DFT results

A Zn atom (bonded to 4 O; 3.33 Å from the defect) at an O vacancy holding one H (charge -1; as H on metal; the missing O was bonded to 3 In and 1 Ga; nearest metals Ga at 2.0 Å, In at 2.2 Å, In at 2.3 Å, In at 2.7 Å and In at 3.0 Å) in low-density amorphous structure of InGaZnO4 at 5.53 grams per cubic centimetre was studied in DFT-r2SCAN (remark: not checked against measurements; a learned potential made the glass; metals trap two of the electrons, and in HSE06 such forms are almost never as stable as charge +1; without the cell's charged background, about 0.2 eV higher per unit of positive charge; with the core hole its sign may differ), where its initial-state Zn 1s binding-energy shift (relative to its element's mean in the defect-free film) equals -0.05 eV and its initial-state Zn 1s binding-energy shift (relative to the same atom without the defect) equals 0.00 eV.

A Zn atom (bonded to 4 O; to 5 O without the defect; 3.89 Å from the defect) at an O vacancy holding two H (charge 0; as two H on metals; the missing O was bonded to 1 In and 3 Zn; nearest metals Zn at 1.9 Å, Zn at 2.1 Å, Zn at 2.3 Å, In at 2.6 Å and Zn at 3.1 Å) in amorphous InGaZnO_x (In/Ga/Zn molar ratio 1/1/4) was studied in DFT-r2SCAN (remark: not checked against measurements; a learned potential made the glass; with the core hole its sign may differ), where its initial-state Zn 1s binding-energy shift (relative to its element's mean in the defect-free film) equals -0.52 eV and its initial-state Zn 1s binding-energy shift (relative to the same atom without the defect) equals 0.02 eV.

A Zn atom (bonded to 5 O; 3.41 Å from the defect) at interstitial H (charge -1; as a hydroxyl; nearest metals Zn at 2.3 Å, Zn at 2.5 Å, In at 2.6 Å, In at 2.6 Å and In at 2.9 Å) in amorphous In-Ga-Zn oxide (In:Ga:Zn = 3:1:2) was studied in DFT-r2SCAN (remark: not checked against measurements; a learned potential made the glass; it may ionize in a larger cell; metals trap two of the electrons, and in HSE06 such forms are almost never as stable as charge +1; without the cell's charged background, about 0.2 eV higher per unit of positive charge; with the core hole its sign may differ), where its initial-state Zn 1s binding-energy shift (relative to its element's mean in the defect-free film) equals -0.17 eV and its initial-state Zn 1s binding-energy shift (relative to the same atom without the defect) equals 0.14 eV.

Within DFT-r2SCAN, a Zn atom (neighbours O at 1.90, 1.91 and 1.95 Å; H at 1.85 Å; nearest metal In at 3.04 Å; 1.85 Å from the defect) at an O vacancy holding two H (charge +2; as one H on metal and a hydroxyl; the missing O was bonded to 2 In and 2 Zn; nearest metals Zn at 1.9 Å, In at 2.0 Å, In at 2.3 Å, Zn at 3.0 Å and Zn at 3.5 Å) in amorphous InZnO_x (In/Zn = 1/2) (remark: not checked against measurements; a learned potential made the glass; without the cell's charged background, about 0.2 eV higher per unit of positive charge; with the core hole its sign may differ) is found to have an initial-state Zn 1s binding-energy shift (relative to its element's mean in the defect-free film) of 0.61 eV and an initial-state Zn 1s binding-energy shift (relative to the same atom without the defect) of 0.65 eV.

Within DFT-r2SCAN, a Zn atom (neighbours O at 1.95, 1.99, 2.03 and 2.05 Å; nearest metal In at 3.02 Å; 2.24 Å from the defect) at interstitial H (charge +1; as a hydroxyl; nearest metals Zn at 2.2 Å, Zn at 2.5 Å, In at 2.6 Å, In at 2.7 Å and Ga at 2.9 Å) in amorphous In-Ga-Zn oxide (In:Ga:Zn = 5:1:6) (remark: not checked against measurements; a learned potential made the glass; without the cell's charged background, about 0.2 eV higher per unit of positive charge; with the core hole its sign may differ) is found to have an initial-state Zn 1s binding-energy shift (relative to its element's mean in the defect-free film) of 0.36 eV and an initial-state Zn 1s binding-energy shift (relative to the same atom without the defect) of 0.38 eV.

Within DFT-r2SCAN, a Zn atom (bonded to 4 O; to 5 O without the defect; 2.54 Å from the defect) at an O vacancy (charge +2; the missing O was bonded to 4 Zn; nearest metals Zn at 2.0 Å, Zn at 2.4 Å, Zn at 2.4 Å, Zn at 2.5 Å and Zn at 3.2 Å) in amorphous In-Zn oxide (In:Zn = 1:5) (remark: not checked against measurements; a learned potential made the glass; includes a lasting rearrangement of the glass; without the cell's charged background, about 0.2 eV higher per unit of positive charge; with the core hole its sign may differ) is found to have an initial-state Zn 1s binding-energy shift (relative to its element's mean in the defect-free film) of 0.18 eV and an initial-state Zn 1s binding-energy shift (relative to the same atom without the defect) of 0.39 eV.

Within DFT-r2SCAN, a Zn atom (bonded to 4 O; 3.48 Å from the defect) at an O vacancy holding one H (charge -1; as H on metal; the missing O was bonded to 4 Zn; nearest metals Zn at 1.6 Å, Zn at 1.8 Å, Zn at 1.9 Å, Zn at 2.1 Å and Zn at 2.9 Å) in amorphous GaZnO_x (Ga/Zn = 1/2) (remark: not checked against measurements; a learned potential made the glass; it may ionize in a larger cell; metals trap two of the electrons, and in HSE06 such forms are almost never as stable as charge +1; without the cell's charged background, about 0.2 eV higher per unit of positive charge; with the core hole its sign may differ) is found to have an initial-state Zn 1s binding-energy shift (relative to its element's mean in the defect-free film) of 0.14 eV and an initial-state Zn 1s binding-energy shift (relative to the same atom without the defect) of -0.04 eV.

A Zn atom (bonded to 4 O; 2.76 Å from the defect) at interstitial H (charge +1; as a hydroxyl; nearest metals In at 2.6 Å, In at 2.7 Å, Zn at 2.7 Å, Zn at 2.8 Å and Zn at 3.0 Å) in amorphous InGaZnO_x (In/Ga/Zn molar ratio 2/1/2) was studied in DFT-r2SCAN (remark: not checked against measurements; a learned potential made the glass; without the cell's charged background, about 0.2 eV higher per unit of positive charge; with the core hole its sign may differ), where its initial-state Zn 1s binding-energy shift (relative to its element's mean in the defect-free film) equals -0.40 eV and its initial-state Zn 1s binding-energy shift (relative to the same atom without the defect) equals 0.06 eV.

Within DFT-r2SCAN, a Zn atom (neighbours O at 1.86, 1.91, 1.98 and 2.11 Å; nearest metal Zn at 2.72 Å) in amorphous InGaZnO_x (In/Ga/Zn molar ratio 2/1/1) (quenched, defect-free, sample ID 3) (remark: not checked against measurements; a learned potential made the glass) is found to have an initial-state Zn 1s binding-energy shift (relative to its element's mean in the defect-free film) of 0.06 eV.

A Zn atom (bonded to 5 O; 3.69 Å from the defect) at an O vacancy (charge 0; the missing O was bonded to 4 In; nearest metals In at 2.2 Å, In at 2.2 Å, In at 2.4 Å, In at 2.4 Å and In at 3.1 Å) in amorphous InGaZnO_x (In/Ga/Zn molar ratio 4/2/3) was studied in DFT-r2SCAN (remark: not checked against measurements; a learned potential made the glass; with the core hole its sign may differ), where its initial-state Zn 1s binding-energy shift (relative to its element's mean in the defect-free film) equals 0.25 eV and its initial-state Zn 1s binding-energy shift (relative to the same atom without the defect) equals 0.67 eV.

Within DFT-r2SCAN, a Zn atom (with a share of the trapped electrons; neighbours O at 1.96, 2.00 and 2.04 Å; nearest metal Ga at 2.46 Å; 1.52 Å from the defect) at an O vacancy (charge 0; the missing O was bonded to 1 In, 1 Ga and 2 Zn; nearest metals Ga at 1.5 Å, Zn at 1.5 Å, Zn at 2.3 Å, In at 2.7 Å and Ga at 3.4 Å) in amorphous In-Ga-Zn oxide (In:Ga:Zn = 1:3:2) (remark: not checked against measurements; a learned potential made the glass; with the core hole its sign may differ) is found to have an initial-state Zn 1s binding-energy shift (relative to its element's mean in the defect-free film) of 0.58 eV and an initial-state Zn 1s binding-energy shift (relative to the same atom without the defect) of 0.81 eV.

Within DFT-r2SCAN, a Zn atom (neighbours O at 1.96, 1.98, 2.03 and 2.43 Å; H at 1.68 Å; nearest metal Ga at 2.72 Å; 1.68 Å from the defect) at interstitial H (charge -1; as H on metal; nearest metals Zn at 1.7 Å, Ga at 1.7 Å, Zn at 2.9 Å, Zn at 3.0 Å and In at 3.3 Å) in amorphous InGaZnO_x (In/Ga/Zn molar ratio 1/1/2) (remark: not checked against measurements; a learned potential made the glass; usually not the lowest form at this charge; includes a lasting rearrangement of the glass; without the cell's charged background, about 0.2 eV higher per unit of positive charge; with the core hole its sign may differ) is found to have an initial-state Zn 1s binding-energy shift (relative to its element's mean in the defect-free film) of 0.29 eV and an initial-state Zn 1s binding-energy shift (relative to the same atom without the defect) of 0.38 eV.